DFT results

## Al₈CoY₂ (space group #123), 15 GPa
PBE results
volume change: -12.40 %

## Cd₃SSeTe (space group #156)
MACE-MPA-0 (machine-learned potential) results
lowest optical phonon frequency at Γ (imaginary shown as negative): 29.87 1/cm